First-principles data

Q: What does r2SCAN+rVV10 give for H₂ adsorbed on chlorinated rutile TiO₂(110) with 2.6 terminal and 2.6 bridging Cl per nm² (coverage 0.87 per nm², intact)?
A: The minimum H-Ti distance between adsorbate H and surface Ti is 2.40 angstrom and the maximum adsorption-induced H–H bond length change is 0.011 angstrom.

Q: What does rev-vdW-DF2 give for SiHMe3 adsorbed on bare Ti(0001) (coverage 0.84 per nm², intact) (remark: the program warned about an electronic state; at best metastable, as a reacted form is lower in r2SCAN+rVV10)?
A: The minimum H-Ti distance between adsorbate H and surface Ti is 2.11 angstrom.

Q: What does rev-vdW-DF2 give for Ta(NMe2)5 adsorbed on bare C54-TiSi2(001) (coverage 0.64 per nm², intact) (remark: the thin slab distorts; the surface is metastable, as it has a lower form; at best metastable, as a reacted form is lower in r2SCAN+rVV10)?
A: The minimum H-Ti distance between adsorbate H and surface Ti is 2.19 angstrom.

Q: What does r2SCAN+rVV10 give for SiH₄ on the pristine TiO₂-terminated (001) surface of tetragonal SrTiO₃ (coverage 0.83 per nm², intact) (remark: the real surface's reconstruction is left out)?
A: The minimum H-Ti distance between adsorbate H and surface Ti is 1.87 angstrom, the minimum Si-O distance between adsorbate Si and surface O is 1.67 angstrom and the largest change in Si-H bond length on adsorption is 0.185 angstrom.

Task: estimate the rev-vdW-DF2 result for PH₃ on the clean TiN(111) surface, Ti-terminated (coverage 1.08 per nm², intact) (remark: at best metastable, as a reacted form is lower in r2SCAN+rVV10).
Answer: minimum H-Ti distance between adsorbate H and surface Ti 1.80 angstrom